According to PBEsol on r2SCAN+rVV10 geometries, a freestanding HfO₂ membrane with (211) faces and 5 cation layers, derived from the antipolar orthorhombic Pbca polymorph (indexed with a = 10.0 Å, b = 5.2 Å, c = 5.0 Å, clean slab biaxially strained by -3%) (remark: not checked against measurements) has a surface energy σ (mean of both faces, relative to the equally strained crystal) of 1.11 J/m^2, an energy with respect to strain-free monoclinic bulk (P21/c) of 421.3 meV per cation, an energy of the bulk counterpart under the same strain above the strain-free bulk P21/c phase of 128.7 meV per cation and an abs. face-to-face vacuum-level offset of 0.00 eV.

At the HSE06 on r2SCAN+rVV10 geometries level, a free-standing (010) film of 4 cation layers cut from polar orthorhombic (Pca21) ZrO2 (polar axis c, with 2 × (O replaced by 2 F) on each face per 27 Å² cell) (remark: not checked against measurements; it may have no barrier to the lower form; only metastable) shows a surface energy σ (mean of both faces, relative to the crystal and free HF and H2O at 0 K) of -0.98 J/m^2, an E_rel w.r.t. bulk monoclinic P21/c, HF(g) and H₂O(g) at 0 K of -348.7 meV per cation, a formation energy of the F-substituted slab from the clean slab and HF with loss of H₂O, per O replaced by 2 F (negative if favourable) of -2.266 eV, an abs. face-to-face vacuum-level offset of 1.91 eV and a change in ionization potential relative to the bare film (from the bulk VBM, averaged over both surfaces) of 1.31 eV.

According to LDA on r2SCAN+rVV10 geometries, a free-standing (111) film of 5 cation layers cut from polar orthorhombic (Pca21) Hf0.5Zr0.5O2 (polar axis c, Hf and Zr in alternate planes, with 3 H2O taken up on each face and 1 × (H⁺ taken off on the positive face and H⁺ added on the negative face) per 45 Å² cell) (remark: not checked against measurements) has a surface energy σ (mean of both faces, relative to the crystal and free H2O at 0 K) of -0.26 J/m^2, a ΔE vs. bulk m-phase (P21/c) and free H₂O at 0 K of -31.0 meV per cation, an energy of the uncleaved crystal above the bulk monoclinic phase (space group P21/c) of 43.3 meV per cation and a ΔE_ads per cell for H₂O on the clean film (negative for exothermic adsorption) of -10.496 eV.